Computed values

With RPA+ on HSE06's orbitals, we obtain for Al hopping between interstitial positions in zinc blende ZnS (q=+3) (remark: In r2SCAN a form with the displaced host atom further from the guest, or the host further rearranged, lies up to 0.3 eV below the lowest compact form; this method missed its lab check) a 3D migration barrier of 1.81 eV.

Calculations on F on O's site in SrLaMgTaO6 in Pc (site 2a at 0.0 0.48 0.79) with DD-RSH-CAM (remark: further charges may be stable) yield a (0/1+) donor level above the valence band of 6.08 eV and a (0/1+) donor level below the conduction band of 1.11 eV.

With DFT-r2SCAN, we obtain for the (001) surface plane of triclinic Na2Cr2O7 in P-1 (Na-terminated, with Na and 3 O beneath and, on the other side, Na-terminated, with NaO beneath) an avg. surface energy γs of 0.30 J/m² and an isotropic part of the mean tensile surface stress of 0.1 N/m.

Calculations on the (021) surface plane of orthorhombic ZrSe5 in Cmcm (Se-terminated, with Se, Zr and Se beneath and, on the other side, Se-terminated, with Se, Se, Zr, Se and Se beneath) with r2SCAN+rVV10 yield an avg. surface energy γs of 0.34 J/m² and an isotropic part of the mean tensile surface stress of 0.3 N/m.

With r2SCAN+rVV10 with HSE06 band edges, we obtain for a missing P atom (VP) in monoclinic Sr2ZnBiP in P21/m (in the growth regime where the defect forms most readily) (remark: further charges may be stable) an energy of formation for net charge +2 with the electron chemical potential at the VBM of 1.45 eV, an energy of formation for net charge +1 with the electron chemical potential at the VBM of 0.90 eV and an energy of formation for net charge 0 with the electron chemical potential at the VBM of 1.72 eV.

With r2SCAN with HSE06 band edges, we obtain for a vanadium atom occupying a Ca lattice site in fluorite CaF2 a no. of unpaired e⁻ (charge +3) of 0.00, a no. of unpaired e⁻ (charge +2) of 1, a no. of unpaired e⁻ (charge +1) of 2, a no. of unpaired e⁻ (charge 0) of 3 and a no. of unpaired e⁻ (charge -1) of 4.

With DFT-HSE06, we obtain for the S-vacancy pair (SAs–VAs) in GaAs (remark: S_As–v_As can rearrange into a lower defect; v_As can rearrange into a lower defect) an Eb for (S_As–V_As)^2+ from S_As^1+ + V_As^1+ (energy cost of separating the pair) of -0.07 eV.

With r2SCAN with HSE06 band edges, we obtain for a missing Mg atom (VMg) in dolomite (CaMg(CO3)2) (remark: further charges may be stable) a (2−/1−) double acceptor level above the valence band of 2.63 eV and a (2−/1−) double acceptor level below the conduction band of 4.58 eV.

Calculations on a Si atom occupying an Al lattice site (SiAl) in tetragonal Al2SbAs in P-4m2 (in the growth regime where the defect forms most readily) with r2SCAN+rVV10 with HSE06 band edges yield a defect formation enthalpy with the Fermi energy at midgap of 0.74 eV.

With r2SCAN with HSE06 band edges, we obtain for a missing O atom (VO) in yavapaiite-type BaGe(PO4)2 in C2/m (most favourable growth environment for this defect, position 4i, (x, y, z) = (0.32, 0, 0.88)) (remark: further charges may be stable) a defect formation enthalpy with the Fermi energy at midgap of 1.70 eV.

With DFT-HSE06, we obtain for the Hf-vacancy pair (HfLa–VLa) in A-type La2O3 (remark: Hf_La–v_La(-4) may not be converged) a total magnetization for charge state q = -4 of 0 μ_B.

With DFT-r2SCAN, we obtain for a dilute Ca solute in L12 Ni3Pt in Pm-3m (remark: it replaces Ni) a heat of solution ΔH_sol at the solubility limit of 3.09 eV and a volume change of 12.0 Å³ per solute atom.